CsKGe2Cl6 (P4/mmm) by PBEsol => ΔE_f -1.35 eV/atom
monoclinic HgMnTe2 (Cm, #8) by MACE-MPA-0 (machine-learned potential) => ΔE_f -0.18 eV/atom
Al2AsSb (R3m) by LDA => ΔE_f -0.31 eV/atom
KSr2AsCl2 (P-6m2) by r2SCAN => ΔE_f -1.94 eV/atom
hexagonal MoNbNi6 (P-6m2, #187) by r2SCAN => ΔE_f -0.14 eV/atom
tetragonal BST50 (P4/mmm, #123) by r2SCAN (remark: doubtful: it includes the strain energy of another functional's geometry) => ΔE_f -3.44 eV/atom
trigonal AuFe3Zn2 (P-3m1, #164) by SevenNet-l3i5 (machine-learned potential) => ΔE_f 0.02 eV/atom
monoclinic Ge3O7Zn (C2, #5) by PBEsol => ΔE_f -1.67 eV/atom
perovskite CrInO3 by PBEsol (remark: not the ground state) => ΔE_f -1.76 eV/atom
BiSbTe3 (Immm) by MACE-MPA-0 (machine-learned potential) => ΔE_f -0.08 eV/atom
rhombohedral Re3S4Te4Ti (R3m, #160) by LDA => ΔE_f -0.62 eV/atom
Ba2SnTiO6 (P4/mmm) by PBE (remark: doubtful: it includes the strain energy of another functional's geometry) => ΔE_f -2.60 eV/atom
Cu3Au-type Ag3Au by PW91 => ΔE_f -0.04 eV/atom
monoclinic Ge2MgO4Zn (Cm, #8) by PBE (remark: doubtful: it includes the strain energy of another functional's geometry) => ΔE_f -1.42 eV/atom
HfNbCSi (R3m) by vdW-DF-cx (remark: doubtful: it includes the strain energy of another functional's geometry) => ΔE_f -0.64 eV/atom
MoS (P63/mmc) by optB88-vdW => ΔE_f -0.20 eV/atom